DFT results

* thorium nitride fluoride (ThNF) (R-3m), (10-10) surface plane, 4.6 Å thick: r²SCAN surface energy γ 1.6 J/m^2
* PtPdCu2 (Fm-3m), (110) surface, 6.3 Å film: HSE (remark: doubtful: it includes the strain energy of another functional's geometry) surface energy γ 1.5 J/m^2
* Ba4Mg3Ag (P4/mmm), (110) surface, 11.9 Å film: GGA-PBEsol surface energy γ 0.5 J/m^2
* CaLaPd2As2 (P-3m1), (11-20) surface, 8.6 Å film: PET-OMat-S (machine-learned potential) surface energy γ 1.0 J/m^2
* rubidium (Rb) (I4/mmm), (001) surface plane, 16.0 Å thick: MACE-MPA-0 (machine-learned potential) (remark: doubtful) surface energy γ 0.0 J/m^2
* YSc2N3 (P4/nmm), (100) surface plane, 4.9 Å thick: MACE-MPA-0 (machine-learned potential) surface energy γ 2.4 J/m^2
* ScIrGa2 (Cmcm), (110) surface, 7.7 Å film: rev-vdW-DF2 (remark: doubtful: it includes the strain energy of another functional's geometry) surface energy γ 1.9 J/m^2
* CoPd4Ni3 (P3m1), (11-20) surface plane, 6.6 Å thick: EAM (force field) surface energy γ 1.8 J/m^2
* Y3GeC (Cmcm), (100) surface, 5.5 Å film: PET-MAD-S 1.6 (machine-learned potential) (remark: doubtful: the cells may differ in a second way, such as a distortion that only some of them made, so their differences needn't come from the stated change) surface energy γ 1.4 J/m^2
* KZrF5 (Immm), (100) surface plane, 10.4 Å thick: HSE surface energy γ 0.3 J/m^2
* CdSbP (C2), (100) surface plane, 4.4 Å thick: HSE surface energy γ 0.4 J/m^2
* KCNSe (P2_1/c), (010) surface plane, 3.7 Å thick: PET-MAD-S 1.6 (machine-learned potential) surface energy γ 0.2 J/m^2
* Nb5IrRh4 (P4/mmm), (110) surface plane, 4.0 Å thick: GAM (remark: doubtful: it includes the strain energy of another functional's geometry) surface energy γ 2.7 J/m^2
* BaPt4Si4 (I4/m), (100) surface plane, 16.9 Å thick: BLYP (remark: doubtful: it includes the strain energy of another functional's geometry) surface energy γ 0.9 J/m^2
* BaIrIn2 (R3m), (11-20) surface plane, 9.3 Å thick: PET-MAD-S 1.6 (machine-learned potential) surface energy γ 0.7 J/m^2
* TiW2NbO8 (Cmm2), (010) surface, 6.9 Å film: PET-OMat-S (machine-learned potential) surface energy γ 0.7 J/m^2
* Ru3Rh2CoAl6 (Immm), (001) surface, 18.8 Å film: N12 (remark: doubtful: it includes the strain energy of another functional's geometry) surface energy γ 2.5 J/m^2
* Fr2HCl (R-3m), (11-20) surface plane, 14.2 Å thick: GGA-PBEsol surface energy γ 0.2 J/m^2
* K2HOBr (P2_1/m), (010) surface plane, 6.3 Å thick: MACE-MPA-0 (machine-learned potential) surface energy γ 0.3 J/m^2
* Sc3AuAl2 (P4/mmm), (110) surface plane, 9.6 Å thick: r²SCAN+SOC surface energy γ 1.4 J/m^2
* Sn5SSe4 (I4/mmm), (110) surface, 11.8 Å film: PET-MAD-S 1.6 (machine-learned potential) surface energy γ 0.1 J/m^2
* Cs2SrZn2Se4 (C2/m), (010) surface plane, 8.5 Å thick: r²SCAN surface energy γ 0.5 J/m^2
* La2PdAl2 (C2/m), (001) surface plane, 9.2 Å thick: OFR2 (remark: doubtful: it includes the strain energy of another functional's geometry) surface energy γ 1.0 J/m^2
* Cs2Sb2Al2O7 (P-3m1), (10-11) surface plane, 8.7 Å thick: rSCAN (remark: doubtful: it includes the strain energy of another functional's geometry) surface energy γ 0.8 J/m^2
* CoCu (R-3m), (11-20) surface plane, 3.7 Å thick: r²SCAN surface energy γ 2.2 J/m^2
* Y3Cu (P4/mmm), (110) surface plane, 4.9 Å thick: GGA-PBEsol surface energy γ 1.0 J/m^2
* Ta4NbIr5 (P4/mmm), (110) surface, 8.1 Å film: PET-OMat-S (machine-learned potential) surface energy γ 2.7 J/m^2
* cesium hexabromotungstate(IV) (Cs2WBr6) (Fm-3m), (111) surface plane, 12.2 Å thick: rVV10 (remark: doubtful: it includes the strain energy of another functional's geometry) surface energy γ 0.2 J/m^2
* TiWP2 (P-3m1), (11-20) surface plane, 11.2 Å thick: TM (remark: doubtful: it includes the strain energy of another functional's geometry) surface energy γ 2.2 J/m^2
* tetragonal Zr2Cu, (110) surface plane, 6.8 Å thick: r²SCAN surface energy γ 1.8 J/m^2
* Au4Zn (R-3m), (10-11) surface plane, 10.0 Å thick: r²SCAN+D4 surface energy γ 1.1 J/m^2
* Ca2Hf3O8 (C2/m), (110) surface plane, 16.4 Å thick: MACE-MPA-0 (machine-learned potential) surface energy γ 1.0 J/m^2